DFT results

At the r²SCAN level, Ca2Pd2Pt (Immm, #71) shows a distance between nearest palladium atoms of 2.63 Å, a d_NN(Pd–Pt) of 2.66 Å and a d_NN(Ca–Pd) of 2.90 Å.
At the r²SCAN level, HfFe4Pd (F-43m, #216) shows a distance between nearest iron atoms of 2.43 Å, a d_NN(Fe–Pd) of 2.86 Å and a d_NN(Hf–Fe) of 2.86 Å.
According to r2SCAN+rVV10, WTe2I (Pmmn, #59) has a d_NN(W–Te) of 2.71 Å and a distance between nearest iodine atoms of 3.10 Å.
At the r²SCAN level, Sc5Te (Cm, #8) shows a d_NN(Sc–Te) of 3.04 Å and a distance between nearest scandium atoms of 3.07 Å.